When the carbon interstitial (C_i) in the vicinity of the SiO2–4H-SiC(11-20) interface (6.4 Å into the 4H-SiC from interface 1, bonded to 1 C + 2 Si at charge +2, bonded to 1 C + 3 Si at charge -2) is calculated with DFT (r2SCAN) (remark: one site in one model; shallow levels aren't counted), the trap charge state in equilibrium with EF at Ev of 4H-SiC is 2 e and the q at EF = E_CBM (4H-SiC) is -2 e.
We ran hybrid DFT (HSE06) on the hydrogen interstitial (H_i) in the vicinity of the Al2O3–4H-SiC(0001) interface (3.7 Å into the amorphous Al2O3 from interface 1, the Si face, (0001), of 4H-SiC against Al2O3, bonded to 1 O at charge +1, bonded to 2 Al at charge -1) (remark: one site in one model; shallow levels aren't counted; its depth differs with its charge) and found that its trap charge state in equilibrium with EF at Ev of 4H-SiC is 1 e and its q at EF = E_CBM (4H-SiC) is -1 e.